Compound, Symmetry, Case, Functional, Remark, Hole conductivity effective mass (directional harmonic mean) [m0]
monoclinic ordered Mg₀.₅Zn₀.₅O, "C2/m, no. 12", "(001) biaxial strain, ε = -1.5%", PBEsol, doubtful, 1.033